Simulation summary

Formula & Space group & System & Functional & Remark & Result \\
\hline
amorphous In-Ga-Zn oxide (In:Ga:Zn = 2:1:2) & - & O atom (bonded to 2 In, 1 Ga and 1 Zn; 3.32 Å from the defect) at interstitial H (charge +1; as a hydroxyl; nearest metals Zn at 2.4 Å, Zn at 2.4 Å, In at 2.5 Å, In at 2.6 Å and Ga at 2.7 Å) & r2SCAN meta-GGA & not checked against measurements; a learned potential made the glass; without the cell's charged background, about 0.2 eV higher per unit of positive charge; with the core hole its sign may differ & initial-state O 1s binding-energy shift (relative to its element's mean in the defect-free film) -0.35 eV; initial-state O 1s binding-energy shift (relative to the same atom without the defect) 0.12 eV \\
HfZrO4 & Pc & La on Hf's site, net spin 1 μB at charge 0 and 0 μB at charge -1 & r2SCAN meta-GGA & the same atoms are lower as another defect; from an extrapolated curve; such values missed their lab check & relaxation energy (charge 0, from the geometry of charge -1) 0.73 eV; Huang Rhys factor (charge 0, from the geometry of charge -1) 22 \\